Calculations on an ordered monolayer of the phosphonic acid C12H27O3P (R-PO(OH)2 → RPO3H* + H*, R = dodecyl, H* on a surface anion) on pristine (110) face of RuO2 with BEEF-vdW on rev-vdW-DF2 geometries (remark: not checked against measurements; r2SCAN+rVV10's magnetism here may be an artefact; a small difference, which magnifies errors; at one density or more, a proton has passed between the heads, so the equation gives their average form; at one density or more, without spin, though the layer may be magnetic) yield a ΔE_rxn per additional molecule for a coverage change from 2.55 to 3.40 nm⁻² (exothermic if negative) of -1.7 eV.
Calculations on an ordered monolayer of the alkyne C20H38 (R-C≡CH → RCC* + ½ H2, R = octadecyl) on pristine Ag(111) with r2SCAN+rVV10 on rev-vdW-DF2 geometries (remark: not checked against measurements; a small difference, which magnifies errors) yield a ΔE_rxn per additional molecule for a coverage change from 3.97 to 4.63 nm⁻² (exothermic if negative) of -1.9 eV and a ΔE_rxn per additional molecule for a coverage change from 4.63 to 5.56 nm⁻² (exothermic if negative) of -1.6 eV.
Calculations on an ordered monolayer of the carboxylic acid C19H38O2 (R-COOH → RCOO* + ½ H2, R = octadecyl) on pristine Ru(0001) with rev-vdW-DF2 (remark: not checked against measurements; a small difference, which magnifies errors) yield a ΔE_rxn per additional molecule for a coverage change from 3.97 to 4.54 nm⁻² (exothermic if negative) of -2.8 eV and a ΔE_rxn per additional molecule for a coverage change from 4.54 to 5.29 nm⁻² (exothermic if negative) of -2.1 eV.
With rev-vdW-DF2, we obtain for an ordered monolayer of the thiol C12H10S (R-SH → RS* + ½ H2, R = biphenyl-4-yl) on pristine Rh(111) (remark: not checked against measurements; a small difference, which magnifies errors) a ΔE_rxn per additional molecule for a coverage change from 3.22 to 4.02 nm⁻² (exothermic if negative) of -2.3 eV and a ΔE_rxn per additional molecule for a coverage change from 4.02 to 4.60 nm⁻² (exothermic if negative) of -1.0 eV.
Calculations on an ordered monolayer of the thiol C11H25NS (R-SH → RS* + ½ H2, R = 11-aminoundecyl) on pristine Co(0001) with r2SCAN+rVV10 on rev-vdW-DF2 geometries (remark: not checked against measurements; a small difference, which magnifies errors) yield a ΔE_rxn per additional molecule for a coverage change from 3.81 to 4.76 nm⁻² (exothermic if negative) of -2.6 eV and a ΔE_rxn per additional molecule for a coverage change from 4.76 to 5.44 nm⁻² (exothermic if negative) of -2.9 eV.
With BEEF-vdW on rev-vdW-DF2 geometries, we obtain for an ordered monolayer of the phosphonic acid C12H27O3P (R-PO(OH)2 → RPO3H* + ½ H2, R = dodecyl) on bare ZrN(100) (remark: not checked against measurements; a small difference, which magnifies errors) a ΔE_rxn per additional molecule for a coverage change from 3.18 to 3.82 nm⁻² (exothermic if negative) of -4.0 eV and a ΔE_rxn per additional molecule for a coverage change from 3.82 to 4.77 nm⁻² (exothermic if negative) of -4.4 eV.
Calculations on an ordered monolayer of the phosphonic acid C11H23O3P (R-PO(OH)2 → RPO3H* + ½ H2, R = undec-10-enyl) on pristine Ir(111) with rev-vdW-DF2 (remark: not checked against measurements; a thicker slab probably binds a little more strongly; a small difference, which magnifies errors) yield a ΔE_rxn per additional molecule for a coverage change from 3.93 to 4.49 nm⁻² (exothermic if negative) of -1.9 eV and a ΔE_rxn per additional molecule for a coverage change from 4.49 to 5.24 nm⁻² (exothermic if negative) of -1.7 eV.
Calculations on an ordered monolayer of the phosphonic acid C8H19O3P (R-PO(OH)2 → RPO3H* + H*, R = octyl, H* on a surface anion) on pristine (100) face of MgO with optB88-vdW on rev-vdW-DF2 geometries (remark: not checked against measurements; a small difference, which magnifies errors; at one density or more, protons moved, so the layer isn't quite the equation's product; at one density or more, the molecules pull a cation off the surface, and may etch it) yield a ΔE_rxn per additional molecule for a coverage change from 3.79 to 4.55 nm⁻² (exothermic if negative) of -5.7 eV.
Calculations on an ordered monolayer of the sulfonic acid C6H6O3S (R-SO3H → RSO3* + ½ H2, R = phenyl) on pristine (100) face of TiN with BEEF-vdW on rev-vdW-DF2 geometries (remark: not checked against measurements; a small difference, which magnifies errors) yield a ΔE_rxn per additional molecule for a coverage change from 3.20 to 3.74 nm⁻² (exothermic if negative) of -1.2 eV and a ΔE_rxn per additional molecule for a coverage change from 3.74 to 4.48 nm⁻² (exothermic if negative) of -0.6 eV.
With r2SCAN+rVV10 on rev-vdW-DF2 geometries, we obtain for an ordered monolayer of the amine C18H39N (R-NH2 → RNH2*, R = octadecyl) on pristine (110) face of NiAl (remark: not checked against measurements; a small difference, which magnifies errors) a ΔE_rxn per additional molecule for a coverage change from 3.46 to 4.33 nm⁻² (exothermic if negative) of -2.2 eV.
With optB88-vdW on rev-vdW-DF2 geometries, we obtain for an ordered monolayer of the amine C8H19N (R-NH2 → RNH2*, R = octyl) on pristine (10-10) face of AlN (remark: not checked against measurements; a small difference, which magnifies errors; at one density or more, protons moved, so the layer isn't quite the equation's product) a ΔE_rxn per additional molecule for a coverage change from 2.59 to 3.24 nm⁻² (exothermic if negative) of -3.5 eV and a ΔE_rxn per additional molecule for a coverage change from 3.24 to 4.32 nm⁻² (exothermic if negative) of -3.1 eV.
With r2SCAN+rVV10 on rev-vdW-DF2 geometries, we obtain for an ordered monolayer of the carboxylic acid C7H6O2 (R-COOH → RCOO* + ½ H2, R = phenyl) on bare CoSi2(111), ending in a Si-Co-Si trilayer (remark: not checked against measurements; a small difference, which magnifies errors) a ΔE_rxn per additional molecule for a coverage change from 3.28 to 4.10 nm⁻² (exothermic if negative) of -3.2 eV.
Calculations on an ordered monolayer of the carboxylic acid C11H5F17O2 (R-COOH → RCOO* + ½ H2, R = 1H,1H,2H,2H-perfluorodecyl) on pristine Pt(111) with r2SCAN+rVV10 on rev-vdW-DF2 geometries (remark: not checked against measurements; a small difference, which magnifies errors) yield a ΔE_rxn per additional molecule for a coverage change from 2.50 to 3.00 nm⁻² (exothermic if negative) of -2.2 eV and a ΔE_rxn per additional molecule for a coverage change from 3.00 to 3.75 nm⁻² (exothermic if negative) of -1.2 eV.
Calculations on an ordered monolayer of the thiol C7H8S (R-SH → RS* + H*, R = benzyl, H* on a surface anion) on pristine (10-10) face of GaN with r2SCAN+rVV10 on rev-vdW-DF2 geometries (remark: not checked against measurements; a small difference, which magnifies errors) yield a ΔE_rxn per additional molecule for a coverage change from 2.43 to 3.04 nm⁻² (exothermic if negative) of -2.6 eV and a ΔE_rxn per additional molecule for a coverage change from 3.04 to 4.06 nm⁻² (exothermic if negative) of -3.4 eV.
Calculations on an ordered monolayer of the carboxylic acid C9H18O2 (R-COOH → RCOO* + H*, R = octyl, H* on a surface anion) on bare ZnO(10-10) in the wurtzite structure with r2SCAN+rVV10 on rev-vdW-DF2 geometries (remark: not checked against measurements; a small difference, which magnifies errors) yield a ΔE_rxn per additional molecule for a coverage change from 2.98 to 3.98 nm⁻² (exothermic if negative) of -1.9 eV and a ΔE_rxn per additional molecule for a coverage change from 3.98 to 4.47 nm⁻² (exothermic if negative) of -1.9 eV.
With BEEF-vdW on rev-vdW-DF2 geometries, we obtain for an ordered monolayer of the carboxylic acid C13H26O2 (R-COOH → RCOO* + H*, R = dodecyl, H* on a surface anion) on clean rutile GeO2(110) (remark: not checked against measurements; sensitive to the slab's thickness; a small difference, which magnifies errors; at one density or more, protons moved, so the layer isn't quite the equation's product) a ΔE_rxn per additional molecule for a coverage change from 3.74 to 4.20 nm⁻² (exothermic if negative) of 1.8 eV.
With r2SCAN+rVV10 on rev-vdW-DF2 geometries, we obtain for an ordered monolayer of the alcohol C10H5F17O (R-OH → RO* + H*, R = 1H,1H,2H,2H-perfluorodecyl, H* on a surface anion) on HfO2(001) (monoclinic, clean surface) (remark: not checked against measurements; the surface may rebuild to a lower form; a small difference, which magnifies errors) a ΔE_rxn per additional molecule for a coverage change from 2.53 to 3.79 nm⁻² (exothermic if negative) of -2.7 eV.
Calculations on an ordered monolayer of the phosphonic acid C7H9O3P (R-PO(OH)2 → RPO3H* + ½ H2, R = benzyl) on pristine Ni(111) with r2SCAN+rVV10 on rev-vdW-DF2 geometries (remark: not checked against measurements; a small difference, which magnifies errors) yield a ΔE_rxn per additional molecule for a coverage change from 3.21 to 3.85 nm⁻² (exothermic if negative) of -2.6 eV and a ΔE_rxn per additional molecule for a coverage change from 3.85 to 4.81 nm⁻² (exothermic if negative) of -1.3 eV.
With rev-vdW-DF2, we obtain for an ordered monolayer of the phosphonic acid C6H7O3P (R-PO(OH)2 → RPO3H* + H*, R = phenyl, H* on a surface anion) on clean rutile SnO2(110) (remark: not checked against measurements; sensitive to the slab's thickness; a small difference, which magnifies errors; at one density or more, not every molecule is bonded to the surface; at one density or more, protons moved, so the layer isn't quite the equation's product; at one density or more, a proton has passed between the heads, so the equation gives their average form) a ΔE_rxn per additional molecule for a coverage change from 3.11 to 4.66 nm⁻² (exothermic if negative) of -1.2 eV.
Calculations on an ordered monolayer of the phosphonic acid C10H6F17O3P (R-PO(OH)2 → RPO3H* + ½ H2, R = 1H,1H,2H,2H-perfluorodecyl) on bare Pd(111) with r2SCAN+rVV10 on rev-vdW-DF2 geometries (remark: not checked against measurements; r2SCAN+rVV10's magnetism here may be an artefact; a small difference, which magnifies errors) yield a ΔE_rxn per additional molecule for a coverage change from 3.05 to 3.81 nm⁻² (exothermic if negative) of -1.9 eV.
With optB88-vdW on rev-vdW-DF2 geometries, we obtain for an ordered monolayer of the carboxylic acid C9H18O2 (R-COOH → RCOO* + ½ H2, R = octyl) on pristine Re(0001) (remark: not checked against measurements; a small difference, which magnifies errors) a ΔE_rxn per additional molecule for a coverage change from 3.81 to 4.36 nm⁻² (exothermic if negative) of -2.6 eV and a ΔE_rxn per additional molecule for a coverage change from 4.36 to 5.08 nm⁻² (exothermic if negative) of -2.3 eV.
With optB88-vdW on rev-vdW-DF2 geometries, we obtain for an ordered monolayer of the alcohol C12H26O (R-OH → RO* + H*, R = dodecyl, H* on a surface anion) on clean rutile TiO2(110) (remark: not checked against measurements; sensitive to the slab's thickness; a small difference, which magnifies errors; at one density or more, protons moved, so the layer isn't quite the equation's product) a ΔE_rxn per additional molecule for a coverage change from 2.61 to 3.49 nm⁻² (exothermic if negative) of -2.9 eV.
With rev-vdW-DF2, we obtain for an ordered monolayer of the phosphonic acid C11H23O3P (R-PO(OH)2 → RPO3H* + ½ H2, R = undec-10-enyl) on pristine Al(111) (remark: not checked against measurements; a thicker slab binds a little more weakly; a small difference, which magnifies errors) a ΔE_rxn per additional molecule for a coverage change from 3.63 to 4.15 nm⁻² (exothermic if negative) of -3.0 eV and a ΔE_rxn per additional molecule for a coverage change from 4.15 to 4.84 nm⁻² (exothermic if negative) of -3.0 eV.
Calculations on an ordered monolayer of the phosphonic acid C6H2F5O3P (R-PO(OH)2 → RPO3H* + H*, R = pentafluorophenyl, H* on a surface anion) on bare α-Al2O3(0001) slab with r2SCAN+rVV10 on rev-vdW-DF2 geometries (remark: not checked against measurements; a small difference, which magnifies errors; at one density or more, protons moved, so the layer isn't quite the equation's product; at one density or more, includes a rearrangement of the surface) yield a ΔE_rxn per additional molecule for a coverage change from 2.04 to 2.56 nm⁻² (exothermic if negative) of -6.4 eV and a ΔE_rxn per additional molecule for a coverage change from 2.56 to 3.41 nm⁻² (exothermic if negative) of -2.2 eV.
With rev-vdW-DF2, we obtain for an ordered monolayer of the carboxylic acid C5H10O2 (R-COOH → RCOO* + ½ H2, R = butyl) on pristine Ti(0001) (remark: not checked against measurements; r2SCAN+rVV10's magnetism here may be an artefact; a small difference, which magnifies errors; at one density or more, a carboxylate has bent over, and binds through its carbon too; at one density or more, without spin, though the layer may be magnetic) a ΔE_rxn per additional molecule for a coverage change from 3.85 to 4.49 nm⁻² (exothermic if negative) of -4.9 eV and a ΔE_rxn per additional molecule for a coverage change from 4.49 to 5.39 nm⁻² (exothermic if negative) of -2.9 eV.
With optB88-vdW on rev-vdW-DF2 geometries, we obtain for an ordered monolayer of the phosphonic acid C12H27O3P (R-PO(OH)2 → RPO3H* + ½ H2, R = dodecyl) on bare WC(0001), ending in W (remark: not checked against measurements; a small difference, which magnifies errors) a ΔE_rxn per additional molecule for a coverage change from 3.42 to 3.90 nm⁻² (exothermic if negative) of -5.1 eV and a ΔE_rxn per additional molecule for a coverage change from 3.90 to 4.55 nm⁻² (exothermic if negative) of -5.8 eV.
With optB88-vdW on rev-vdW-DF2 geometries, we obtain for an ordered monolayer of the amine C6H7N (R-NH2 → RNH2*, R = phenyl) on ZrO2(-111) (monoclinic, clean surface) (remark: not checked against measurements; a small difference, which magnifies errors) a ΔE_rxn per additional molecule for a coverage change from 2.25 to 4.51 nm⁻² (exothermic if negative) of -1.1 eV.
With rev-vdW-DF2, we obtain for an ordered monolayer of the amine C6H7N (R-NH2 → RNH2*, R = phenyl) on bare Au(111) (remark: not checked against measurements; without the herringbone reconstruction; a small difference, which magnifies errors; at one density or more, no molecule is bonded to the surface; at one density or more, not every molecule is bonded to the surface) a ΔE_rxn per additional molecule for a coverage change from 3.92 to 4.58 nm⁻² (exothermic if negative) of -0.1 eV.
Calculations on an ordered monolayer of the sulfonic acid C10H5F17O3S (R-SO3H → RSO3* + ½ H2, R = 1H,1H,2H,2H-perfluorodecyl) on bare RuAl(110) with BEEF-vdW on rev-vdW-DF2 geometries (remark: not checked against measurements; r2SCAN+rVV10's magnetism here may be an artefact; a small difference, which magnifies errors) yield a ΔE_rxn per additional molecule for a coverage change from 2.28 to 2.66 nm⁻² (exothermic if negative) of -3.0 eV and a ΔE_rxn per additional molecule for a coverage change from 2.66 to 3.19 nm⁻² (exothermic if negative) of -2.7 eV.
With rev-vdW-DF2, we obtain for an ordered monolayer of the silanetriol C10H7F17O3Si (O-H* + R-Si(OH)3 → O-Si(OH)2R* + H2O, R = 1H,1H,2H,2H-perfluorodecyl) on α-quartz SiO2(10-10) with 7.6 vicinal silanols per nm² (remark: not checked against measurements; the silanes aren't cross-linked; a small difference, which magnifies errors) a ΔE_rxn per additional molecule for a coverage change from 2.55 to 3.82 nm⁻² (exothermic if negative) of -1.2 eV.
Calculations on an ordered monolayer of the thiol C10H5F17S (R-SH → RS* + H*, R = 1H,1H,2H,2H-perfluorodecyl, H* on a surface anion) on bare tetragonal SrTiO3(001), TiO2-ended with r2SCAN+rVV10 on rev-vdW-DF2 geometries (remark: not checked against measurements; a small difference, which magnifies errors) yield a ΔE_rxn per additional molecule for a coverage change from 1.65 to 2.20 nm⁻² (exothermic if negative) of -0.8 eV and a ΔE_rxn per additional molecule for a coverage change from 2.20 to 3.30 nm⁻² (exothermic if negative) of -1.8 eV.
With rev-vdW-DF2, we obtain for an ordered monolayer of the thiol C12H26S (R-SH → RS* + ½ H2, R = dodecyl) on pristine (100) face of TiC (remark: not checked against measurements; a small difference, which magnifies errors) a ΔE_rxn per additional molecule for a coverage change from 3.57 to 4.29 nm⁻² (exothermic if negative) of -0.5 eV and a ΔE_rxn per additional molecule for a coverage change from 4.29 to 5.36 nm⁻² (exothermic if negative) of -1.4 eV.